Simulation summary

At the DFT (PBE) level, Pd3Zn3SnGe (space group Pm) (remark: doubtful: it includes the strain energy of another functional's geometry) shows an E_f of -0.3 eV per atom.
According to revPBE, SnTi₂Pb₃O₉ (space group P4/mmm) has an E_f of -1.9 eV per atom.
According to LAK, MgAu₂ (space group I4/mmm) has an E_f of -0.4 eV per atom.
According to DFT (PBE), Al₁₀Fe₂La (space group Cmcm) has an E_f of -0.3 eV per atom.
At the DFT-LDA level, ZrPbSe₃ (space group R3m) shows an E_f of -1.0 eV per atom.
At the PBE+U level, SnMn₃Rb₂F₁₂ (space group R3̄m) shows an E_f of -3.0 eV per atom.
At the PBE+D3 level, HgCdSeTe (space group R3m) shows an E_f of -0.4 eV per atom.
At the DFT-LDA level, Zr2Si4C3Ge3 (space group P3m1) shows an E_f of 0.1 eV per atom.
At the DFT (PBE) level, GaIn₂As₃ (space group P3m1) (P3m1 order with 33% unlike pairs) shows an E_f of -0.2 eV per atom.
According to DFT-LDA, Hf3S5Se (space group P3m1) (remark: doubtful: it includes the strain energy of another functional's geometry) has an E_f of -1.6 eV per atom.
At the DFT (PBEsol) level, NiRuCo₂ (space group Cmmm) shows an E_f of 0.1 eV per atom.
At the MACE-MPA-0 (machine-learned potential) level, AlGaCr₆ (space group Pm3̄) shows an E_f of 0.0 eV per atom.
According to PBEsol+D3(BJ), Ag₃CsS₂ (space group C2/m) has an E_f of -0.5 eV per atom.
At the r2SCAN+D3(BJ)-ATM+SOC level, AlAuCl₄ (space group R3̄m) (remark: doubtful: it includes the strain energy of another functional's geometry) shows an E_f of -0.6 eV per atom.
At the DFT-LDA level, a sheet of ZrVP2Cl2 shows an E_f of -0.8 eV per atom.
According to PBE+D3(BJ), In₄SbP₃ (space group P4̄3m) has an E_f of -0.1 eV per atom.